DFT results

Tl2Cu3SeS (space group R3m, No. 160) was studied in r2SCAN (remark: without LO-TO splitting), where its ω_max(Γ) equals 363 cm⁻¹.
CrGa2As2 (space group Ibam) was studied in SevenNet-0 (machine-learned potential) (remark: without LO-TO splitting), where its ω_max(Γ) equals 216 cm⁻¹.
Ir4Cr3 (space group I4/mmm, No. 139) was studied in PET-OMat-S (machine-learned potential) (remark: without LO-TO splitting), where its ω_max(Γ) equals 292 cm⁻¹.
Within PET-OMat-S (machine-learned potential), Y2Au4In3 (space group P-3m1) (remark: without LO-TO splitting) is found to have an ω_max(Γ) of 137 cm⁻¹.